Li2CuRhO4 (space group P2/m) was studied in PBEsol, where its DOS near EF (about ±0.4 eV) equals 0.465 states/eV per atom, its DOS spin polarization near EF equals -2.30 % and its largest atomic spin magnetic moment equals 0.328 μ_B.
Within r2SCAN, tetragonal In2SSn (space group I-42d) is found to have an average volume per atom of 31.1 Å^3/atom.
Within r2SCAN, two-layer pseudowollastonite (CaO3Si) (space group C2/c) is found to have a cell parameter a of 11.81 Å, a b-axis length of 6.846 Å, a cell length c of 10.51 Å and a lattice parameter β (conventional cell) of 111.3 degrees.
A neutral germanium vacancy in CaIrO3-type GeMnO3 (30-atom supercell) was studied in PBEsol+SOC (remark: not the ground state), where its net μ_spin per cell equals 25.99 μ_B, its largest atomic spin magnetic moment equals 4.448 μ_B and its maximum on-site orbital magnetic moment (absolute value) equals 0.007 μ_B.
the (001) tetragonal BrCsO4 surface (space group I4_1/amd) (14.8 Å thick layer) was studied in PBEsol, where its IP equals 7.31 eV.
Within HSE06, a neutral oxygen vacancy (site 5 of 6) in orthorhombic Al4GeO10Si (space group Amm2) (48-atom supercell) is found to have an average outward breathing displacement of the defect's nearest neighbours of -0.118 Å and a maximum change in position of a host atom of 0.463 Å.
Within r²SCAN+SOC, a neutral interstitial carbon atom in tetragonal Ga5LaPd (space group P4/mmm) (28-site supercell, all Δμ = 0 relative to the elemental phases) is found to have a ΔEf of 1.12 eV.
the (101) tetragonal Hf5NiRu4 surface (space group P4/mmm) (12.5 Å thick layer) was studied in WC (remark: doubtful: the cells may differ in a second way, such as a distortion that only some of them made, so their differences needn't come from the stated change), where its DOS near EF (about ±0.2 eV) equals 0.640 states/eV per atom.
A neutral indium-on-magnesium antisite defect in tetragonal Hf4In5Mg (space group P4/mmm) (40-atom supercell) was studied in PBEsol, where its DOS near EF (about ±0.4 eV) equals 0.595 states/eV per atom.
the (001) cubic Na3NbSe4 surface (space group I-43m) (18.4 Å thick layer) was studied in HSE06, where its IP equals 6.26 eV.
The (11-20) surface of V2CGe (space group P63/mmc) (7.4 Å film) was studied in PBEsol, where its work function Φ equals 4.17 eV.
Within PBEsol, the (11-20) trigonal I6MnSbTl surface (space group P312) (15.0 Å thick layer) is found to have a net spin moment of 0.56 μ_B/atom.
the (001) monoclinic O3Rb surface (space group P2_1/c) (7.4 Å thick layer) was studied in PBEsol, where its surface formation energy equals 0.09 J m-2.
trigonal Cd5MgS6 (space group P3m1) was studied in HSE06, where its calculated maximum gap around the Fermi energy equals 2.383 eV and its calculated energy of the lowest unoccupied state relative to the highest occupied state equals 2.383 eV.
Within r2SCAN, W substituting for Sn (next to 6 Te) in ZrSnS2Te2 (space group P3m1) (1 in 8) is found to have a DOS near EF (about ±0.4 eV) of 0.346 states/eV per atom.
Within r2SCAN, LaCO3F (space group P-62m) is found to have a cell parameter a of 7.245 Å, a cell length c of 4.924 Å, a crystal density of 4.851 g cm⁻³, a ⟨dNN⟩ of 1.655 Å and an average bond length from C to its 3 closest atoms of 1.289 Å.
Within r2SCAN, TaV2Ir3Rh3Co3 (space group P-1) is found to have an average bond length from Ta to its 12 closest atoms of 2.662 Å.
Within LDA, the (100) monoclinic AuCl2K surface (space group C2/m) (12.2 Å thick layer) (remark: doubtful: it includes the strain energy of another functional's geometry) is found to have a surface formation energy of 0.14 J m-2.
Within PET-OMat-S (machine-learned potential), the (100) orthorhombic Ag2CaMg5 surface (space group Immm) (5.4 Å thick layer) is found to have a surface formation energy of 0.68 J m-2.
Within rev-vdW-DF2, monoclinic Ge2S5SeSn2 (space group P2_1) is found to have an average volume per atom of 24.9 Å^3/atom.
Within M06-SX, a tungsten substitutional on nickel (site 1 of 2) in T′-La4Ni3O8 (1/6 substitution) (remark: doubtful: differences from other cells or methods may come from unequal k-meshes, smearings or other settings) is found to have a largest atomic spin magnetic moment of 1.578 μ_B.
Within PBEsol, the (110) surface of CaMgYZn (space group P4mm) (12.6 Å film) is found to have a surface formation energy of 0.88 J m-2.
the (110) full-Heusler InNi2Zr surface (8.8 Å thick layer) was studied in vdW-DF-C09 (remark: doubtful: it includes the strain energy of another functional's geometry), where its surface formation energy equals 2.03 J m-2.
the (100) tetragonal Au2Cu2Sn surface (space group P4/mbm) (6.9 Å thick layer) was studied in PBEsol (remark: doubtful), where its DOS near EF (about ±0.2 eV) equals 0.385 states/eV per atom.
Within HSE06, the (11-20) hexagonal C2SSc4Se surface (space group P-6m2) (3.4 Å thick layer) (remark: doubtful: it includes the strain energy of another functional's geometry) is found to have a surface formation energy of 1.19 J m-2.
A lead substitutional on indium in hexagonal Hf3InZr3 (space group P6_3/m) (1/4 substitution) was studied in PBEsol, where its DOS near EF (about ±0.4 eV) equals 1.051 states/eV per atom.
rhombohedral C5Hf2Nb2Ti (space group R-3m) was studied in TASK, where its DOS near EF (about ±0.4 eV) equals 0.215 states/eV per atom.
orthorhombic CsF6MgMnRb (space group Pmmm) was studied in PBEsol+SOC, where its net spin moment equals 0.50 μ_B/atom.
Within PBEsol, Fe4Pd4Ni (space group I4/mmm) (remark: without LO-TO splitting) is found to have a highest optical phonon frequency at Γ of 245 cm^-1.
Ru substituting for Co in CoSn2 (space group I4/mcm) (1 in 8) was studied in r²SCAN+rVV10, where its energy of substitution equals -0.67 eV.
monoclinic ClO11Ti6 (space group Cm) (close dopant pair) was studied in PET-OMat-S (machine-learned potential) (remark: doubtful: the cell, or its vacuum, may be too small for this result), where its energy change ΔE on forming the pair from isolated defects equals 0.525 eV.
Within PET-OMAD-S (machine-learned potential), the (110) surface of Sc2PdAg (space group Fm-3m) (7.0 Å film) is found to have a surface formation energy of 1.21 J m-2.